DFT results

1. GaN, Ge_N defect, charge +1, spin 1, about C3v symmetry, nucleus: Ga with 4 N at 1.92 to 1.96 Å, 4.98 Å from the atom with the most spin, mean of 6 alike: r2SCAN on HSE06 geometries (remark: the isotropic part lacks core polarization; in a test radical the isotropic part was over 25% off the all-electron value) isotropic hf interaction constant a of ⁶⁹Ga 9.32 MHz, Ga-69 dipolar hyperfine constant A_dip (A∥ = A_iso + 2A_dip) 2.28 MHz
2. monoclinic Ga₂O₃, (Oᵢ + Oᵢ) complex, charge -1, spin 1/2, about Ci symmetry, nucleus: Ga with 6 O at 1.93 to 2.13 Å, 2.6 Å from the atom with the most spin, mean of 2 alike: DD-PBE0 on HSE06 geometries (remark: this charge is never the stable one; the isotropic part lacks core polarization) isotropic hf interaction constant a of ⁶⁹Ga -4.12 MHz, Ga-69 dipolar hyperfine constant A_dip (A∥ = A_iso + 2A_dip) 0.88 MHz
3. InGaZnO4 in P2/m, vacancy of In, Ga and Zn ordered in rows, charge 0, spin 1/2, on the In site with 6 O at a mean 2.19 Å, about C1 symmetry, nucleus: Ga with 4 O at 1.80 to 1.97 Å, 2.31 Å from the atom with the most spin: PBEsol on HSE06 geometries (remark: the state is in doubt; the isotropic part lacks core polarization) isotropic hf interaction constant a of ⁶⁹Ga -15.5 MHz, Ga-69 dipolar hyperfine constant A_dip (A∥ = A_iso + 2A_dip) 0.65 MHz